Calculated properties

We ran DFT (PBEsol) on tetragonal scheelite bismuth vanadate and found that its B0 is 138 GPa. Experiment gives BiVO4 (C2/c) a bulk modulus of 150 GPa.

When ordered Cs₀.₅Rb₀.₅S (space group Imm2) is calculated with DFT (PBEsol), the B0 is 15 GPa.

We ran rev-vdW-DF2 on InSe (space group Cm) and found that its B0 is 26 GPa. Experiment gives InSe (phase not stated) a bulk modulus of 24 GPa.

When LaAgSeTe (space group P21/c) is calculated with DFT (PBEsol), the B0 is 58 GPa.

We ran hybrid DFT (HSE06) on ZnAl2SiAs4 (space group I-42m) and found that its B0 is 76 GPa.

We ran DFT (PBEsol) on InAl₅P₂Sb₄ (space group Cm) and found that its B0 is 59 GPa.

We ran PET-OMAD-S (machine-learned potential) on Lu₄CS₃ (space group Cmmm) and found that its B0 is 97 GPa.

We ran BEEF-vdW on SrMgZnF₆ (space group P312) and found that its B0 is 64 GPa.

We ran PET-OMat-S (machine-learned potential) on MgLa₆Sn (space group P4/mmm) and found that its B0 is 32 GPa.

We ran DFT (PBEsol) on Ag₂CuAl₂ (space group R3̄m) and found that its B0 is 115 GPa.

When Mo₈CP₃ (space group P422) is calculated with PET-OMat-S (machine-learned potential), the B0 is 237 GPa.

We ran MACE-MPA-0 (machine-learned potential) on HfTiAuCu (space group P4mm) and found that its B0 is 151 GPa.

We ran PET-OMat-S+D3(BJ) (machine-learned potential) on BaPdSeS (space group P21/m) and found that its B0 is 42 GPa.

We ran PET-OMat-S (machine-learned potential) on ordered Rb₃.₅K₀.₅HClBr₂ (space group Cm) and found that its B0 is 12 GPa.

We ran DFT (PBEsol) on Ta3MoGa2C2 (space group P3m1) and found that its B0 is 206 GPa.

When Ta3NbP4 (space group Cm) is calculated with PET-OMAD-S (machine-learned potential), the B0 is 166 GPa.